Computed values

Calculations on NaCuTe (#129) with HSE06 hybrid DFT yield a calculated least direct gap of 1.74 eV.
Calculations on CaGeO₃ perovskite (#62) with HSE06 hybrid DFT yield a calculated least direct gap of 3.96 eV and a calculated band gap with spin-orbit coupling of 3.89 eV.